{"compound": "B1 zirconium(III) nitride", "system": "Sn(Zr), 1 in every 16 substituted", "method": "PET-MAD-S 1.6 (machine-learned potential)", "substitution energy [eV]": 5.70}
{"compound": "MgCdSTe", "space_group": "P3m1", "system": "(11-20) surface, 8.6 Å film", "method": "GGA-PBEsol", "mean nearest-neighbour distance [angstrom]": 2.509, "geometric slab thickness excluding atomic radii [angstrom]": 7.426, "smallest interatomic separation [angstrom]": 2.368}
{"compound": "rutile titanium(IV) oxide", "system": "neutral V(O), in the oxygen-rich limit, using a cell of 24 atoms", "method": "r²SCAN", "remark": "doubtful: it includes the strain energy of another functional's geometry", "formation energy [eV]": 5.44}
{"compound": "TaNbC2", "space_group": "R-3m", "method": "r2SCAN+SOC", "density of states within about 0.2 eV of the Fermi energy [states/eV per atom]": 0.331, "Fermi-surface average of v_F [10⁵ m/s]": 7.637}
{"compound": "ordered Sn0.25Ge0.75 (11-20)", "space_group": "P3m1", "system": "H-terminated 8.4 Å slab", "method": "GGA-PBE", "electron affinity χ [eV]": 3.68}
{"compound": "germanium", "space_group": "I41/amd", "system": "neutral V(Ge), (001)-oriented, in-plane biaxial strain of +0.5%, supercell size 32 atoms", "method": "GGA-PBEsol", "density of states within about 0.4 eV of the Fermi energy [states/eV per atom]": 0.232}
{"compound": "Cd2I3Cl", "space_group": "R-3m", "system": "sheet, 1 layer", "method": "HSE06@PBE", "electron affinity χ [eV]": 3.75}
{"compound": "CrB-type YGe (010)", "system": "5.4 Å thin film", "method": "GGA-PBE", "work function φ [eV]": 2.66}
{"compound": "HfZr2CN2", "space_group": "P3m1", "system": "neutral Hf(Zr) (next to 6 N), supercell size: 24 atoms", "method": "r²SCAN", "density of states within about 0.4 eV of the Fermi energy [states/eV per atom]": 0.281}
{"compound": "BiSbSeTe2", "space_group": "P1", "system": "neutral Bi(Se) (3-fold site), pure-element reservoirs, 30-atom supercell", "method": "SevenNet-l3i5+D3(BJ) (machine-learned potential)", "formation energy [eV]": 0.77}
{"compound": "ordered Ge0.2Si0.8", "space_group": "C2", "system": "neutral Si(i), in the germanium-rich limit, using a cell of 30 atoms", "method": "GGA-PBE", "remark": "doubtful: it includes the strain energy of another functional's geometry", "formation energy [eV]": 4.06}
{"compound": "alpha-trisilicon tetranitride", "system": "neutral V(N) (site 3 of 4), supercell size: 28 atoms", "method": "GGA-PBE", "remark": "doubtful", "cell spin magnetic moment [Bohr magnetons]": 0.499, "largest single-site spin moment (m_max) [Bohr magnetons]": 0.091}
{"compound": "Th-Cd-Cu compound Th8Cd3Cu", "space_group": "P422", "system": "Au(Cd) (site 3 of 3), 1 in every 6 substituted", "method": "r²SCAN", "lattice constant a [angstrom]": 7.759, "length of lattice vector c [angstrom]": 5.660, "doped-site bond distance d_avg, averaged over the 2 nearest neighbours [angstrom]": 2.847, "per-atom volume change ΔV/V_0 [%]": -0.947}
{"compound": "CrSi2-type HfSn2 (0001)", "system": "5.1 Å thin film", "method": "PET-MAD-S 1.6 (machine-learned potential)", "γ_surf [J/m^2]": 1.22}
{"compound": "lithium iodate", "space_group": "P3", "system": "W(I), 1 in every 6 substituted", "method": "r²SCAN", "substitution energy [eV]": -4.00}
{"compound": "ordered Hf0.5Zr0.5Br4", "space_group": "P2", "system": "neutral V(Br) (site 2 of 4), pure-element reservoirs, 30-atom supercell", "method": "MACE-MPA-0 (machine-learned potential)", "remark": "doubtful: it includes the strain energy of another functional's geometry", "formation energy [eV]": 2.35}